[PBEsol ΔSCF on r2SCAN geometries] monoclinic HfO2, Rh interstitial (Rh_i), charge +1, atom: O with 1 Rh at 2.04 Å and 3 Hf at 2.10 to 2.21 Å, 2.0 Å from the defect (remark: such values missed their lab check): O 1s binding energy shift with respect to the corresponding site in the pristine bulk = 0.82 eV, O 1s core-level binding energy shift relative to the average over O sites in the perfect crystal = 0.59 eV
[rev-vdW-DF2] bare anatase TiO2(101), ordered monolayer of the thiol C2H6S (R-SH → RS* + H*, R = ethyl, H* on a surface anion), 5.17 molecules per nm², 2 per cell (remark: protons moved, so the layer isn't quite the equation's product): average number of bonds anchoring the adsorbate to the surface = 1 per molecule, mean d(S_mol–Ti_surf) = 2.60 Å
[PBE0-D3(BJ)//ωB97X-D3(BJ)] gas-phase dissociation GeMe2Et → GeMe2 + C2H5 (remark: not checked against measurements; a structure keeps a stray imaginary mode): bond dissociation energy (BDE) at 0 K = 1.93 eV
[r2SCAN-D4//ωB97X-D3(BJ)] gas-phase DEA reaction MoF2Cl4 + e⁻ → MoFCl4⁻ + F (remark: not checked against measurements): thermochemical onset at 0 K = -0.36 eV
[HSE06 on r2SCAN geometries] In-Ga-Zn oxide (amorphous, 4:2:3 metal atomic ratio), O atom (bonded to 2 In and 2 Zn; 3.82 Å from the defect) at interstitial H (charge +1; as a hydroxyl; nearest metals Zn at 2.3 Å, Zn at 2.4 Å, In at 2.7 Å, In at 2.8 Å and Ga at 2.9 Å) (remark: such values missed their lab check; a learned potential made the glass; the structure isn't a minimum in HSE06; includes a lasting rearrangement of the glass): NQCC C_Q for ¹⁷O = 1.58 MHz
[harmonic transition-state theory on rev-vdW-DF2] loss of one H atom from adsorbed HCHO to the surface, forming HCO* and H*, on Si-terminated MoSi2(112) in the tetragonal phase (remark: this method missed its lab check on barriers): log10(k1/s⁻¹), forward step, T = 200 °C = 2.4, log10(k1/s⁻¹), forward step, T = 300 °C = 4.3, log10(k1/s⁻¹), forward step, T = 400 °C = 5.6, common logarithm of the rate constant of the back reaction in s⁻¹ per site, at 300 °C and unit coverages = 5.4, log10 of the reactive uptake coefficient per gas-surface collision at T = 300 °C = 0.0
[LDA] Hf0.5Zr0.5O2 in the polar orthorhombic Pca2_1 structure with Gd replacing 3.12% and Sc replacing 3.12% of the cations, charge-balanced by vacancies on 1.56% of the O sites, zero stress, single Hf15Zr15GdScO63 SQS, single domain, axis 1 ∥ long axis, axis 3 ∥ P (fluorite reference) (remark: not checked against measurements): d33 = -3.1 pm/V, d31 = 0.2 pm/V, d32 = -3.0 pm/V, d15 = -0.8 pm/V, d24 = 8.5 pm/V, d33,f of a substrate-clamped film along the c axis = -4.03 pm/V
[r2SCAN] low-density amorphous structure of InGaZnO4 at 5.53 grams per cubic centimetre, O atom (bonded to 1 Ga and 2 Zn; 2.76 Å from the defect) at interstitial H (charge +1; as a hydroxyl; nearest metals Ga at 2.3 Å, Ga at 2.3 Å, Zn at 2.5 Å, In at 2.9 Å and In at 3.0 Å) (remark: such values missed their lab check; a learned potential made the glass; includes a lasting rearrangement of the glass): NQCC C_Q for ¹⁷O = 4.94 MHz, electric-field-gradient (EFG) asymmetry η = 0.79
[r2SCAN+rVV10] lanthanum-doped tetragonal HfO2 (space group P42/nmc) with La on 12.5% of its cation sites and compensating vacancies on 3.12% of its O sites, in-plane cell vectors of the polar phase's (001) plane scaled by -2% biaxial strain, own orientation of lowest energy, one special quasi-random Hf28La4O62 cell (remark: this method missed its lab check; the tetragonal cell is distorted, and is tetragonal only on average): direction-averaged clamped-strain static permittivity = 29.2, out-of-plane static permittivity at constant strain, with the four-fold axis perpendicular to the film = 22.5, smallest principal static relative permittivity, strain-clamped = 21.5, intermediate principal value of the clamped static dielectric tensor = 25.8, largest principal static εr at constant strain = 40.2
[PBEsol + Kubo-Greenwood] Al3Ti in I4/mmm, anti-site disordering, Al3Ti-type structure, Bragg-Williams order parameter 0.00, 1 for perfect order and 0 for a random alloy, static atoms, direction-averaged (remark: not checked against measurements; a cell changed shape, which a film might not allow): residual (zero-temperature) resistivity = 113 micro-ohm cm
[HSE06] oxygen vacancy with incorporated hydrogen near the interface between amorphous Al2O3 and the amorphous InGa3Zn2O8 beneath it, d_int = 4.9 Å (in a-InGa3Zn2O8, from interface #1) (remark: one site in one model; a lower structure may be missing; the passivant doesn't stay bonded at the defect; includes a wider rearrangement of the stack; its depth differs with its charge; not checked against measurements): binding energy of H relative to interstitial H at 5.5 Å into the amorphous InGa3Zn2O8, positive for bound, EF at the a-InGa3Zn2O8 VBM = -0.02 eV, energy to release H to an interstitial site 5.5 Å into amorphous InGa3Zn2O8, Fermi level at mid-gap of amorphous InGa3Zn2O8 = -0.02 eV
[LAK on r2SCAN geometries] amorphous In-Ga oxide (In:Ga = 2:1), In atom (bonded to 6 O; 2.48 Å from the defect) at interstitial H (charge -1; as H on metal; nearest metals In at 1.8 Å, In at 2.2 Å, In at 2.5 Å, In at 3.0 Å and In at 3.2 Å) (remark: such values missed their lab check, which had only other elements; a learned potential made the glass; usually not the lowest form at this charge; includes a lasting rearrangement of the glass; the sign means little, as η is near 1): ¹¹⁵In C_Q = -302 MHz
[transition-state theory on ωB97M-V//r2SCAN+rVV10] amorphous Al2O3 with 7.2×10¹⁴ OH/cm², reaction [C4H12NSi]* + Ru(tmm)(CO)3 → [C4H12NSi]Ru(tmm)(CO)2* + CO (Ru(tmm)(CO)3 = tricarbonyl(trimethylenemethane)ruthenium) at a full inhibitor layer of bis(dimethylamino)dimethylsilane (bound by SiMe2(NMe2)2 + H* → SiC4H12N* + C2H7N; 1.8 per nm²), less one molecule per cell,, at a gas pressure of 10 Pa, in a 1.11 nm² simulation cell (remark: not checked against measurements; an unconfirmed saddle; one patch of a glass that a learned potential made; the slab has a lower form; with estimated vibrations): base-10 logarithm of the unimolecular rate constant from the adsorbed state in s⁻¹ at 250 °C = -6.1
[ωB97M-V//ωB97X-D3(BJ)] electron-impact dissociative attachment of InH(OH) gas forming In(OH) and H⁻ (remark: not checked against measurements): thermochemical onset at 0 K = 0.13 eV
[r2SCAN-D4//ωB97X-D3(BJ)] polar dissociation of an isolated MoBr3 molecule to MoBr2⁺ and Br⁻ by electron impact (remark: not checked against measurements): thermochemical onset at 0 K = 8.41 eV
[PBE0-D3(BJ)/SMD//B3LYP-D4 with no outer waters] aqueous conversion of [Mg(C2H4NO2)(H2O)4]⁺ (octahedral, singlet, ligand bound by 1 amine N and 1 carboxyl O) to [Mg(C2H4NO2)(H2O)5]⁺ (octahedral, singlet, ligand bound by 1 carboxyl O), balanced by liquid water; ligand, in any protonation state: glycinate (remark: not checked against measurements): standard-state Gibbs free energy change (25 °C) = 19.4 kJ mol⁻¹